DFT results

crystal, system, theory, remark, "adsorption energy for molecular (undissociated) adsorption, negative if favorable [eV]"
bare W(110), "tetrakis(tert-butoxo)hafnium adsorbed on a full inhibitor layer of bis(dimethylamino)dimethylsilane (bound by SiMe2(NMe2)2 → SiC4H12N* + C2H6N*; 1.3 per nm²), less one molecule per cell,, 1.48 nm² cell", rev-vdW-DF2//r2SCAN+rVV10, not checked against measurements; crowded by its periodic images, -0.59